K1 O1 Sc2 Te2 in #123 by DFT-r2SCAN → density 4.31 g/cm³, energy above competing phases 42 meV/atom, cohesive energy 4.74 eV/atom, states at Fermi level 0.41 per eV per atom